[B2GP-PLYP-D3(BJ)//ωB97X-D3(BJ)] gas-phase dissociative ionization e⁻ + ZnH(NMe2) → ZnH + NMe2⁺ + 2 e⁻ (remark: not checked against measurements; a ground state's spin is unsure; the ion is taken intact, though it has a lower isomer): reaction threshold energy from thermochemistry at 0 K = 11.82 eV
[B2GP-PLYP-D3(BJ)//ωB97X-D3(BJ)] dissociative electron capture by gaseous MnF₃ to give MnF₂⁻ and atomic fluorine (remark: not checked against measurements; spin-contaminated): reaction threshold energy from thermochemistry at 0 K = 1.99 eV
[B2GP-PLYP-D3(BJ)//ωB97X-D3(BJ)] gas-phase dissociative electron attachment e⁻ + styrene → Ph + C2H3⁻ (remark: not checked against measurements): reaction threshold energy from thermochemistry at 0 K = 4.36 eV
[CCSD(T)//ωB97X-D3(BJ)] the gas-phase dissociative ionization e⁻ + CoF(CO) → CoF⁺ + CO + 2 e⁻ (remark: not checked against measurements; a large triples correction): reaction threshold energy from thermochemistry at 0 K = 10.63 eV
[ωB97M-V//ωB97X-D3(BJ)] the gas-phase dissociative ionization e⁻ + MoHF2 → MoF2⁺ + H + 2 e⁻ (remark: not checked against measurements): reaction threshold energy from thermochemistry at 0 K = 11.38 eV
[PBE0-D3(BJ)//ωB97X-D3(BJ)] gas-phase dissociative electron attachment e⁻ + MoMeF4 → MoMeF3⁻ + F (remark: not checked against measurements): reaction threshold energy from thermochemistry at 0 K = 2.76 eV
[r²SCAN-D4//ωB97X-D3(BJ)] dissociative electron capture by gaseous WOF₂ to give WF₂⁻ and atomic oxygen (remark: not checked against measurements; a ground state's spin is unsure): reaction threshold energy from thermochemistry at 0 K = 6.84 eV
[r²SCAN-D4//ωB97X-D3(BJ)] the gas-phase dissociative electron attachment e⁻ + RuOBr → RuO⁻ + Br (remark: not checked against measurements; a ground state's spin is unsure): reaction threshold energy from thermochemistry at 0 K = 1.95 eV
[B2GP-PLYP-D3(BJ)//ωB97X-D3(BJ)] the gas-phase ion-pair formation e⁻ + Zn(CF3) → Zn⁺ + CF3⁻ + e⁻ (remark: not checked against measurements): reaction threshold energy from thermochemistry at 0 K = 8.29 eV
[PBE0-D3(BJ)//ωB97X-D3(BJ)] dissociative electron capture by gaseous CoCl(NH₂) to give Co(NH₂)⁻ and atomic chlorine (remark: not checked against measurements): reaction threshold energy from thermochemistry at 0 K = 3.61 eV
[CCSD(T)//ωB97X-D3(BJ)] dipolar dissociation (DD) channel e⁻ + PH₂F → F⁻ + [PH₂]⁺ + e⁻ (gas phase) (remark: not checked against measurements): reaction threshold energy from thermochemistry at 0 K = 11.15 eV
[ωB97M-V//ωB97X-D3(BJ)] the gas-phase dissociative electron attachment e⁻ + MoCl3(OEt) → MoCl2(OEt)⁻ + Cl (remark: not checked against measurements): reaction threshold energy from thermochemistry at 0 K = 1.60 eV
[CCSD(T)//ωB97X-D3(BJ)] NH₂⁻ formation from gaseous Se(NH₂)₂ by electron-induced ion-pair dissociation, leaving Se(NH₂)⁺ (remark: not checked against measurements): reaction threshold energy from thermochemistry at 0 K = 10.08 eV
[ωB97M-V//ωB97X-D3(BJ)] the gas-phase dissociative ionization e⁻ + BiH3 → BiH2 + H⁺ + 2 e⁻ (remark: not checked against measurements): reaction threshold energy from thermochemistry at 0 K = 15.92 eV
[ωB97M-V//ωB97X-D3(BJ)] electron-impact dissociative attachment of ReF₆ gas forming ReF₅ and F⁻ (remark: not checked against measurements): reaction threshold energy from thermochemistry at 0 K = 0.50 eV
[ωB97M-V//ωB97X-D3(BJ)] gas-phase dissociative electron attachment e⁻ + Pd(PMe3) → Pd⁻ + PMe3 (remark: not checked against measurements): reaction threshold energy from thermochemistry at 0 K = 1.53 eV
[PBE0-D3(BJ)//ωB97X-D3(BJ)] gas-phase ion-pair formation e⁻ + SiPhCl3 → SiCl3⁻ + Ph⁺ + e⁻ (remark: not checked against measurements): reaction threshold energy from thermochemistry at 0 K = 9.67 eV
[ωB97M-V//ωB97X-D3(BJ)] the gas-phase dissociative ionization e⁻ + CHFBrI → CFBrI + H⁺ + 2 e⁻: reaction threshold energy from thermochemistry at 0 K = 17.52 eV
[ωB97M-V//ωB97X-D3(BJ)] electron-attachment-induced CO loss from gas-phase RuBr(CO)₄ giving RuBr(CO)₃⁻ (remark: not checked against measurements): reaction threshold energy from thermochemistry at 0 K = -1.67 eV
[B2GP-PLYP-D3(BJ)//ωB97X-D3(BJ)] the gas-phase dissociative ionization e⁻ + CoCp(PH3) → CoCp + PH3⁺ + 2 e⁻ (remark: not checked against measurements): reaction threshold energy from thermochemistry at 0 K = 11.39 eV
[ωB97M-V//ωB97X-D3(BJ)] gas-phase ion-pair formation e⁻ + CuH(vtms) → Cu(vtms)⁺ (rearranged) + H⁻ + e⁻, vtms: vinyltrimethylsilane (remark: not checked against measurements): reaction threshold energy from thermochemistry at 0 K = 8.13 eV
[ωB97M-V//ωB97X-D3(BJ)] electron-impact dissociative attachment of TiI₂ gas forming TiI and I⁻ (remark: not checked against measurements): reaction threshold energy from thermochemistry at 0 K = 0.59 eV
[ωB97M-V//ωB97X-D3(BJ)] gas-phase ion-pair formation e⁻ + BMe3(OH2) → BMe2(OH2)⁺ + CH3⁻ + e⁻ (remark: not checked against measurements): reaction threshold energy from thermochemistry at 0 K = 8.78 eV
[r²SCAN-D4//ωB97X-D3(BJ)] the gas-phase ion-pair formation e⁻ + MnOF → MnO⁺ + F⁻ + e⁻ (remark: not checked against measurements): reaction threshold energy from thermochemistry at 0 K = 10.30 eV
[CCSD(T)//ωB97X-D3(BJ)] appearance of Cl⁺ from gaseous S₂Cl₂ under electron impact (co-products: SSCl + 2 e⁻), parent molecule: disulfur dichloride (remark: not checked against measurements): reaction threshold energy from thermochemistry at 0 K = 14.99 eV
[ωB97M-V//ωB97X-D3(BJ)] gas-phase ion-pair formation e⁻ + GaMeF2 → GaMeF⁺ + F⁻ + e⁻ (remark: not checked against measurements): reaction threshold energy from thermochemistry at 0 K = 9.39 eV
[r²SCAN-D4//ωB97X-D3(BJ)] e + BCl₂(NSi₂H₆) → BCl(NSi₂H₆)⁻ + Cl (gas-phase dissociative attachment, rearranged anion) (remark: not checked against measurements): reaction threshold energy from thermochemistry at 0 K = 2.40 eV
[ωB97M-V//ωB97X-D3(BJ)] gas-phase dissociative electron attachment e⁻ + Al(CH2tBu)Cl2 → Al(CH2tBu)Cl + Cl⁻ (remark: not checked against measurements): reaction threshold energy from thermochemistry at 0 K = 1.59 eV
[PBE0-D3(BJ)//ωB97X-D3(BJ)] gas-phase ion-pair formation e⁻ + dmbd → CH3C(CH2)CCH2⁺ + CH3⁻ + e⁻, parent molecule: 2,3-dimethyl-1,3-butadiene (remark: not checked against measurements): reaction threshold energy from thermochemistry at 0 K = 11.13 eV
[CCSD(T)//ωB97X-D3(BJ)] dipolar dissociation (DD) channel e⁻ + BCl₃(OH₂) → Cl⁻ + [BCl₂(OH₂)]⁺ + e⁻ (gas phase) (remark: not checked against measurements): reaction threshold energy from thermochemistry at 0 K = 7.11 eV
[PBE0-D3(BJ)//ωB97X-D3(BJ)] gas-phase dissociative electron attachment e⁻ + Si(OH)(OtBu) → Si(OH)⁻ + OtBu (remark: not checked against measurements): reaction threshold energy from thermochemistry at 0 K = 4.12 eV
[ωB97M-V//ωB97X-D3(BJ)] reaction ZrF₄(PH₃)(g) + e⁻ → ZrF₄(g) + PH₃⁺(g) + 2e⁻ (remark: not checked against measurements): reaction threshold energy from thermochemistry at 0 K = 10.20 eV